Simulation summary

Mg on B's site next to Mg on B's site in BN (F-43m) (charge 0, spin 1, about C2v symmetry, nucleus: B with 4 N at 1.50 to 1.63 Å, 3.44 Å from the atom with the most spin, mean of 2 alike) was studied in HSE06 hybrid DFT (remark: probably depends on the cell's size; in a test radical the isotropic part was over 25% off the all-electron value), where its principal ¹¹B hyperfine coupling constant of smallest magnitude equals -4.96 MHz, its ¹¹B principal hyperfine component A2 (intermediate in magnitude) equals -6.12 MHz, its largest-magnitude principal value of the ¹¹B hyperfine tensor equals -6.42 MHz and its core polarisation term of the ¹¹B isotropic HFCC equals 0.15 MHz.